Calculated properties

At the r2SCAN level, CuPtAg₄ [C2/m] shows a minimum optical phonon frequency ω_min at the Γ point (imaginary modes negative) of 59.89 cm-1. At the N12 level, ordered Cu₂Sn₀.₅Ge₀.₅S₃ [Cm] shows a minimum optical phonon frequency ω_min at the Γ point (imaginary modes negative) of 66.18 cm-1.